At the HSE level, a (100)-oriented film of MnNSiY (roughly 7 angstroms thick, using the ordered phase's crystallographic axes, outermost manganese atoms replaced by nickel) shows a calculated band gap of 0.0 eV.
At the HSE level, As2NNi2Sr2 (P-1, #2) shows a calculated band gap of 0.0 eV.
According to PBEsol+DMFT, a (001)-oriented film of Al2CoNi2 (roughly 7 angstroms thick, using the ordered phase's crystallographic axes, outermost nickel atoms replaced by silver) has a calculated band gap of 0.0 eV.
At the HSE06+D3 level, a sheet of GaSF (Pnnm) (3 layers) shows a calculated band gap of 4.9 eV.